First-principles data

Formula; Method; Remark; Result
oxidative addition RhH(CO)3(g) + Cl2(g) → RhHCl2(CO)3(g); ωB97X-D3(BJ); the path may end in a higher isomer of the product; "product-state d_Cl–Cl of the scissile bond after cleavage 4.67 Å; bond order (Mayer) of the cleaved chlorine–chlorine bond in the reaction product 0.07; new Rh–Cl bond length in the product 2.34 Å; Rh–Cl Mayer bond order in the product (new bond) 0.93; q_Hirshfeld(Rh) in the product 0.30 e"
oxidative addition Pt(CH3)2(CO)2(g) + Cl2(g) → Pt(CH3)2Cl2(CO)2(g); ωB97X-D3(BJ); -; "product-state d_Cl–Cl of the scissile bond after cleavage 4.65 Å; bond order (Mayer) of the cleaved chlorine–chlorine bond in the reaction product 0.12; new Pt–Cl bond length in the product 2.32 Å; Pt–Cl Mayer bond order in the product (new bond) 0.80; q_Hirshfeld(Pt) in the product 0.47 e"